[r2SCAN+rVV10] a 4-atom Cu cluster on Cu(111), lowest form found, unreacted with the surface (remark: this method missed its lab check): binding energy per atom against isolated adatoms (positive if bound) = 0.31 eV, energy to detach one atom as an isolated adatom = 0.55 eV, energy per atom relative to the bulk metal = 0.64 eV, binding energy per atom against free atoms (positive if bound) = 3.50 eV, energy to split into adsorbed clusters of 2 and 2 atoms = 0.78 eV
[PBE0-D3(BJ)/SMD//B3LYP-D4] aqueous cleavage of the Si-Cl bond of Si(OSiH3)3-Cl (a cluster model of SiO2 with leftover Cl) by acid hydrolysis with H3O⁺, explicit solvation by 3 further H2O, 1 mol dm⁻³ etchant, by an associative mechanism (remark: this method missed its lab check; probably too high, as the hydronium must stay beside the bond): Gibbs energy barrier at 25 °C (largest rise from the reactants or any minimum reached first) = 82.5 kJ/mol, log10 of the Eyring rate per bond in s⁻¹ (25 °C, 1 mol/L of etchant) = -1.7